wurtzite aluminum nitride, substitutional nickel on the aluminum site, minimum-energy configuration at every charge state / HSE06 hybrid DFT (remark: not checked against measurements) / thermodynamic transition level ε(-1/-2) relative to the valence band maximum at a hydrostatic volumetric strain of -1.5% 4.810 eV / thermodynamic transition level ε(-1/-2) relative to the valence band maximum at a hydrostatic volumetric strain of +1.5% 4.732 eV / defect level E(-1/-2) − Ev, (001) biaxial strain of -2% 4.984 eV / defect level E(-1/-2) − Ev, (001) biaxial strain of +2% 4.505 eV / thermodynamic transition level (-1/-2) relative to the valence band maximum, uniaxial stress along [100] giving -1% strain, energetically preferred orientation 4.827 eV / thermodynamic transition level (-1/-2) relative to the valence band maximum, uniaxial stress along [100] giving +1% strain, energetically preferred orientation 4.732 eV
otherwise clean Si(001)-2×1, with one Sn atom in the nearest like top site that isn't bonded to the site, reaction Cl* + H* → HCl(g) (recombinative desorption) at neighbouring atoms of two dimers in one row (Si-Cl and Si-H), 2.36 nm² cell / RPBE//r²SCAN+rVV10 (remark: not checked against measurements; a state with two lone dangling bonds may have a lower, spin-polarized form) / reaction energy to the separated products 1.98 eV / reaction energy to the adsorbed products, before desorption 1.96 eV / desorption energy of the gaseous product 0.02 eV
diamond cubic silicon, sodium interstitial defect, defect charge +1, concentration 1e20 cm⁻³, carrier-phonon scattering not included / HSE06 (partly with r²SCAN force constants) + T-matrix and Boltzmann transport (remark: the same calculation in r2SCAN missed its lab check on dopants that give free carriers) / κL (300 K, boundary MFP 20 nm) 13.7 W m⁻¹ K⁻¹ / κL (300 K, boundary MFP 100 nm) 29.0 W m⁻¹ K⁻¹ / κL (300 K, boundary MFP 1000 nm) 57.0 W m⁻¹ K⁻¹
TiSi (Pnma), F trapped at a vacancy of Ti, F next to 3 Ti and 3 Si, including the vacancy's formation, F taken from HF with release of H2, removed Ti referred to the pure element / r2SCAN meta-GGA (remark: not checked against measurements) / energy of solution ΔE_sol (ZPE not included) 4.23 eV / solution energy E_sol including zero-point energy 4.17 eV
missing O atom near the interface of amorphous HfO2 with amorphous InGaZnO4, a-InGaZnO4 side of interface 1, d = 1.0 Å / HISS (remark: one site in one model; shallow levels aren't counted; includes a wider rearrangement of the stack; a lower structure may be missing) / charge state stable throughout the band gap of amorphous InGaZnO4 2 e
amorphous SiO2 with 4.1 OH per nm², carrying the product of O-H* + Mo(C6H6)2 → O-Mo(C6H6)(C6H6·H)*, reaction Mo(C6H6)(C6H6·H)* + H2 → MoH(C6H6)* + C6H6·H2, 10 Pa gas pressure, 1.45 nm² cell / transition-state theory on ωB97M-V//r²SCAN+rVV10 (remark: not checked against measurements; a lower path may exist; one patch of a glass that a learned potential made; the precursor's own reaction is doubtful; the saddle covers only part of the step; the slab has a lower form) / log10 of the site-normalized net reaction rate in s⁻¹ at 150 °C, with competing channels neglected -9.5 / log10 of the site-normalized net reaction rate in s⁻¹ at 250 °C, with competing channels neglected -6.5 / log10 of the site-normalized net reaction rate in s⁻¹ at 350 °C, with competing channels neglected -4.9 / log10 of the site-normalized net reaction rate in s⁻¹ at 450 °C, with competing channels neglected -3.8
β-titanium trichloride (P6_3/mcm, hexagonal) / rev-vdW-DF2 (remark: not checked against measurements; has imaginary modes; open d shells are described poorly without a U) / Gf at 200 °C vs. solid Ti and Cl2 gas at 1 bar (harmonic) -1.504 eV/atom / Gf at 300 °C vs. solid Ti and Cl2 gas at 1 bar (harmonic) -1.447 eV/atom / Gf at 400 °C vs. solid Ti and Cl2 gas at 1 bar (harmonic) -1.390 eV/atom
single-layer MoS2 with 11.5 adsorbed F atoms per nm², reaction HF(g) → F(surface) + 1/2 H2(g), 1.40 nm² slab cell / HSE06//r²SCAN+rVV10 (remark: not checked against measurements; a rebuilt layer, which a real surface needn't reach; its electronic state is in doubt) / mean energy of reaction for building up this coverage from zero 1.22 eV
adsorbed TiF2 on the Al-terminated γ-TiAl(110) surface / RPBE//rev-vdW-DF2 (remark: the same calculation in rev-vdW-DF2 missed its lab check; may include the slab's own magnetism) / formation energy w.r.t. Ti(s) + HF(g) + H2(g) -3.56 eV
reaction Ni(iPr-amd)* → Ni(CH3CH(CH2)NC(CH3)NCH(CH3)CH3)* + H* on Al/Ni-terminated NiAl(110), iPr-amd: N,N'-diisopropylacetamidinate / harmonic transition-state theory on RPBE//rev-vdW-DF2 (remark: the barrier may be too low, as DFT didn't follow the whole path) / log10 of the forward rate constant in s⁻¹ at 200 °C 4.8 / log10 of the forward rate constant in s⁻¹ at 300 °C 6.1 / log10 of the forward rate constant in s⁻¹ at 400 °C 7.1 / 300 °C reverse rate constant per site at unit coverages, log10(k/s⁻¹) 13.1
an isolated pair of neutral Mn and Os atoms, lowest electronic state found, relative to the separate atoms / scalar-relativistic MP2 (remark: not checked against measurements; lacks spin-orbit coupling, which matters here; far from CCSD(T), as second order isn't enough) / E_int at R = 1.3 Å 22.98 eV / E_int at R = 1.4 Å 11.24 eV
glassy In2O3, In atom (neighbours O at 2.09, 2.11, 2.16, 2.17 and 2.24 Å; nearest metal In at 3.06 Å; 2.25 Å from the defect) at an O vacancy (charge +1; the missing O was bonded to 4 In; nearest metals In at 2.0 Å, In at 2.3 Å, In at 2.4 Å, In at 2.8 Å and In at 4.0 Å) / HSE06 on r²SCAN geometries (remark: a learned potential made the glass; it may ionize in a larger cell; this form is never the stable one in HSE06) / s-like net spin within the atom's PAW radius 0.012 electrons / atomic p spin population (PAW sphere) 0.015 electrons / l = 2 spin population in the atom's PAW augmentation sphere 0.010 electrons
H-covered Si0.75Ge0.25(001) 2×1 surface, epitaxially strained by −1.0% to match Si, reaction SiH4(g) + H* → SiH3* + H2(g) (exchange with a surface group; the molecule's Si atom gives one of its own H atoms to the leaving group, and takes the surface's) at a surface Si atom, in-plane supercell area 2.36 nm² / transition-state theory on RPBE//r²SCAN+rVV10 (remark: not checked against measurements; one random arrangement of the alloy) / log10 of the rate in s⁻¹ per unoccupied site for gas-phase reactant at 1 Torr crossing the barrier at 400 °C -14.1 / log10 of the rate in s⁻¹ per unoccupied site for gas-phase reactant at 1 Torr crossing the barrier at 600 °C -9.7 / log10 of the rate in s⁻¹ per unoccupied site for gas-phase reactant at 1 Torr crossing the barrier at 800 °C -6.9 / log10 of the rate in s⁻¹ per unoccupied site for gas-phase reactant at 1 Torr crossing the barrier at 1000 °C -4.9
a Si dangling bond (backed by three O) with B in place of the Si near the interface of SiO2 on Si0.75Ge0.25(110) strained to Si, 4.3 Å into the amorphous SiO2 from interface 2 / HISS (remark: one site in one model; shallow levels aren't counted) / charge state stable throughout the band gap of Si0.75Ge0.25 0.00 e
an isolated pair of neutral F and Zn atoms, lowest electronic state found, relative to the separate atoms / scalar-relativistic LDA (remark: not checked against measurements) / E_int at R = 1 Å 33.17 eV / E_int at R = 1.1 Å 17.19 eV / E_int at R = 1.2 Å 7.667 eV / E_int at R = 1.3 Å 2.130 eV / E_int at R = 1.4 Å -0.989 eV / E_int at R = 1.5 Å -2.657 eV
CH2OH* dissociation into CHOH* and H* on the Si-terminated C49-TiSi2(021) surface (a < c < b) / rev-vdW-DF2 (remark: not checked against measurements) / reaction energy E_rxn, non-interacting separate adsorbates 0.61 eV
nickel (Fm-3m, cubic), fully relaxed (110)[1-10] shear deformation / DFT (PBEsol) / length of the most stretched Ni–Ni bond at 0% shear strain 2.450 Å / length of the most stretched Ni–Ni bond at 1.4% shear strain 2.459 Å / length of the most stretched Ni–Ni bond at 3.5% shear strain 2.473 Å / length of the most stretched Ni–Ni bond at 7% shear strain 2.500 Å / length of the most stretched Ni–Ni bond at 10.5% shear strain 2.528 Å / length of the most stretched Ni–Ni bond at 14% shear strain 2.559 Å
a free-standing (011) film of 8 cation layers cut from polar orthorhombic (Pca21) Hf0.5Zr0.5O2, polar axis c, Hf and Zr in alternate planes, with 1 × (O replaced by N on the positive face and O replaced by F on the negative face) per 37 Å² cell / r²SCAN+rVV10 (remark: not checked against measurements) / average M–F_2c bond length on the negative polar face 2.20 Å / average Bader charge of 2-fold cation-coordinated fluorine at the negatively polarized surface -0.79 e / average M–O_2c bond length on the negative polar face 2.03 Å / average Bader charge of 2-fold cation-coordinated oxygen at the negatively polarized surface -1.27 e / average M–O_3c bond length on the negative polar face 2.11 Å / average Bader charge of 3-fold cation-coordinated oxygen at the negatively polarized surface -1.31 e
gas-phase ion-pair formation e⁻ + Hf(NH2)(NMe2)3 → Hf(NH2)(NMe2)2⁺ + NMe2⁻ + e⁻ / r²SCAN-D4//ωB97X-D3(BJ) (remark: not checked against measurements) / thermochemical onset at 0 K 8.86 eV
a-Al2O3 (7.2 OH/nm²), reaction PH2(tBu) → PH(tBu)* + H* (PH2(tBu) = (tert-butyl)phosphine), 10 Pa gas pressure, 1.11 nm² cell / transition-state theory on rev-vdW-DF2//r²SCAN+rVV10 (remark: this method missed its lab check on sticking probabilities; one patch of a glass that a learned potential made; the product can fall back, so it assumes a further step that takes 1 s; the slab has a lower form; with estimated vibrations) / log10 of the site-normalized net reaction rate in s⁻¹ at 150 °C, with competing channels neglected -28.7 / log10 of the site-normalized net reaction rate in s⁻¹ at 250 °C, with competing channels neglected -25.8 / log10 of the site-normalized net reaction rate in s⁻¹ at 350 °C, with competing channels neglected -23.8 / log10 of the site-normalized net reaction rate in s⁻¹ at 450 °C, with competing channels neglected -22.3
dihafnium silicide (I4/mcm, tetragonal), hafnium vacancy / PBEsol + dilute-defect thermodynamics (remark: not checked against measurements) / effective E_f of the defect in stoichiometric material at low T 4.00 eV
zinc-blende SiGe (F-43m), B on Ge's site next to a vacancy of Si, an ordered alloy, charge -1, spin 1, about C3v symmetry / HSE06 hybrid DFT (remark: the ground state is unsure) / total spin population on the B atoms 0.00 electrons / total spin population on the Ge atoms 1.35 electrons / total spin population on the Si atoms 0.65 electrons
hexagonal gallium nitride, substitutional germanium on the nitrogen site, charge +1, spin 1, about C3v symmetry, nucleus: N with 4 Ga at 1.92 to 1.97 Å, 3.24 Å from the atom with the most spin, mean of 6 alike / HSE06 hybrid DFT / ¹⁴N isotropic hyperfine coupling constant 6.33 MHz / b(¹⁴N) in A∥ = a + 2b 2.23 MHz / ¹⁴N nuclear quadrupole coupling constant 0.38 MHz / EFG asymmetry (Vxx − Vyy)/Vzz 0.49 / Voronoi spin population of the atom 0.084 electrons / spin-up minus spin-down s occupation in the atom's PAW sphere 0.005 electrons
amorphous In-Ga-Zn oxide (In:Ga:Zn = 3:1:1), Ga atom (bonded to 5 O; 3.87 Å from the defect) at interstitial H (charge -1; as a hydroxyl; nearest metals In at 2.7 Å, In at 2.7 Å, In at 3.0 Å, In at 3.3 Å and In at 3.5 Å) / HSE06 on r²SCAN geometries (remark: such values missed their lab check; a learned potential made the glass; it may ionize in a larger cell; metals trap two of the electrons, and in HSE06 such forms are almost never as stable as charge +1) / C_Q(⁷¹Ga) 6.4 MHz
SiI2N(C(CH3)(NCH3))(CH3)* → SiIN(C(CH3)(NCH3))(CH3)* + I* on the Ni/Si-terminated NiSi(111) surface / rev-vdW-DF2 (remark: this method missed its lab check) / transition-state energy relative to the adsorbed reactant 0.12 eV
low-density non-crystalline InGaZnO4 (mass density 5.53 g/cm³), Zn atom (neighbours O at 1.96, 1.98, 2.01 and 2.02 Å; H at 1.73 Å; nearest metal Zn at 2.81 Å; 1.73 Å from the defect) at interstitial H (charge 0; as H on metal; nearest metals Zn at 1.7 Å, Zn at 1.8 Å, Ga at 2.6 Å, Ga at 3.3 Å and Zn at 3.3 Å) / HSE06 on r²SCAN geometries (remark: a learned potential made the glass; the isotropic part lacks core polarization; this form is never the stable one in HSE06) / ⁶⁷Zn isotropic hf coupling -70.3 MHz / principal ⁶⁷Zn HFCC (smallest in magnitude) -52.2 MHz / ⁶⁷Zn hyperfine principal value (intermediate in magnitude) -71.3 MHz / largest-magnitude principal value of the ⁶⁷Zn hyperfine tensor -87.3 MHz
a-InGaO (In:Ga = 1:2), O atom (bonded to 1 In and 2 Ga; 3.08 Å from the defect) at interstitial H (charge -1; as a hydroxyl; nearest metals Ga at 2.3 Å, Ga at 2.6 Å, Ga at 2.7 Å, In at 2.8 Å and Ga at 3.1 Å) / r2SCAN meta-GGA (remark: not checked against measurements; a learned potential made the glass; metals trap two of the electrons, and in HSE06 such forms are almost never as stable as charge +1; includes a lasting rearrangement of the glass; without the cell's charged background, about 0.2 eV higher per unit of positive charge; with the core hole its sign may differ) / initial-state O 1s core-level binding energy shift relative to the O average in the defect-free film 0.14 eV / O 1s binding energy shift without final-state effects, relative to the same atom in the absence of the defect -0.27 eV
4-formula-unit SrTiO3 perovskite supercell with 1 La substituted for Sr and 1 Al for Ti, most energetically favorable configuration examined, (001) film epitaxially constrained to the SrRuO3 lattice, symmetry P1 / r²SCAN+rVV10 (remark: not checked against measurements; for one orientation of the dopants) / average bond length at the Sr sites 2.732 Å / shortest nearest-neighbour bond length at Sr sites 2.577 Å / ECN of Sr 11.3 / maximum displacement of strontium atoms from their ideal sites 0.07 Å / average bond length at the La sites 2.675 Å / shortest nearest-neighbour bond length at La sites 2.551 Å
the gas-phase reaction SnMe3(NH2) → SnMe3 + NH2 / CCSD(T)//PBE0-D3(BJ) (remark: not checked against measurements) / bond-breaking enthalpy at 298 K 325.5 kJ mol⁻¹
tetragonal (P42/nmc) ZrO2 with Zn on 3.12% of the cation sites and compensating vacancies on 1.56% of the O sites, clamped to the polar phase's (111) plane at +2% biaxial strain, in its own lowest orientation, one quasi-random Zr31ZnO63 cell / DFT-LDA (remark: not checked against measurements; the tetragonal cell is distorted, and is tetragonal only on average) / mean high-frequency relative permittivity 5.46
amorphous 4:2:3 indium-gallium-zinc oxide, In atom (bonded to 5 O; 3.76 Å from the defect) at interstitial H (charge -1; as H on metal; nearest metals In at 1.8 Å, In at 2.1 Å, Zn at 2.5 Å, Ga at 2.5 Å and Zn at 3.2 Å) / r2SCAN meta-GGA (remark: such values missed their lab check, which had only other elements; a learned potential made the glass; usually not the lowest form at this charge) / ¹¹⁵In quadrupolar coupling constant C_Q 154 MHz / electric-field-gradient (EFG) asymmetry η 0.13
decomposition of the NbBr adsorbate to Nb and Br adatoms on silicon-terminated NbSi2(10-12) / harmonic transition-state theory on rev-vdW-DF2 (remark: this method missed its lab check on barriers; the surface itself rearranges) / 300 °C reverse rate constant per site at unit coverages, log10(k/s⁻¹) 10.3